r2SCAN+rVV10 gives the (011) surface of CsGdSiS4 (P212121) (ending in half a plane of S over half a plane of Gd, S, Si, half a plane of S and S, from the bulk band edges) an ionization potential (IP) of 6.04 eV.

HSE06 predicts that the (001) surface of Sr2GaNbO6 (I4/m) (ending in Sr2O2 over GaNbO4, from the bulk band edges) has an ionization potential (IP) of 4.95 eV.

HSE06 gives the (011) surface of Ba2P2S6 (P21/c) (ending in BaS over S, from the bulk band edges) an ionization potential (IP) of 6.27 eV.

HSE06 gives the (110) surface of SrCaMn2O6 (Pmc21) (ending in O over half a plane of Mn and O, from the bulk band edges) an ionization potential (IP) of 6.81 eV.

r2SCAN gives the (1 1 1) Rh<sub>2</sub>FeS<sub>4</sub> surface (Fd-3m) (terminated by half a layer of Rh over S, from the bulk band edges) an ionization potential (IP) of 5.80 eV.

r2SCAN gives the (1 1 0) Ir<sub>2</sub>Ba<sub>5</sub>O<sub>10</sub> surface (C222<sub>1</sub>) (terminated by half a layer of Ba<sub>4</sub>O<sub>2</sub> over O, from the bulk band edges) an ionization potential (IP) of 3.45 eV.

HSE06 gives the (1 0 1) Ga<sub>2</sub>SbP surface (I-42d) (terminated by Ga over P, from the bulk band edges) an ionization potential (IP) of 5.47 eV.

HSE06 gives the (0 0 1) TlNaK<sub>2</sub>O<sub>3</sub> surface (P2<sub>1</sub>/c) (terminated by O over 2 K, from the bulk band edges) an ionization potential (IP) of 5.44 eV.

r2SCAN predicts that the (0 1 0) CdMg<sub>2</sub>O<sub>3</sub> surface (Cc) (terminated by MgCdO over O, from the bulk band edges) has an ionization potential (IP) of 5.92 eV.

HSE06 gives the (010) surface of Sr2PtHfO6 (P21/c) (ending in 2 O over Sr2PtHfO2, from the bulk band edges) an ionization potential (IP) of 6.42 eV.

r2SCAN predicts that the (01-18) surface of Sr4AgF10 (R-3m) (ending in F over F and Sr, from the bulk band edges) has an ionization potential (IP) of 5.99 eV.

HSE06 gives the (0 0 1) Ge<sub>7</sub>Si<sub>9</sub> surface (Pm) (terminated by Ge<sub>2</sub>Si<sub>2</sub> over GeSi<sub>3</sub>, Ge<sub>3</sub>Si, GeSi<sub>3</sub>, Ge<sub>2</sub>Si<sub>2</sub> and GeSi<sub>3</sub>, from the bulk band edges) an ionization potential (IP) of 5.22 eV.

r2SCAN+rVV10 gives the (0001) surface of HgAs2 (P-3m1) (ending in As over As, from the bulk band edges) an ionization potential (IP) of 4.67 eV.

HSE06 predicts that the (110) surface of Ag2MgFeF7 (Imma) (ending in half a plane of F over F and F, from the bulk band edges) has an ionization potential (IP) of 7.82 eV.

HSE06 predicts that the (1 0 0) Ga<sub>6</sub>La<sub>4</sub>O<sub>15</sub> surface (Ima2) (terminated by half a layer of O over GaO<sub>2</sub>, from the bulk band edges) has an ionization potential (IP) of 6.60 eV.

HSE06 gives the (211) surface of Cu5Sc5O13 (P1) (ending in O over 3 O, from the bulk band edges) an ionization potential (IP) of 5.33 eV.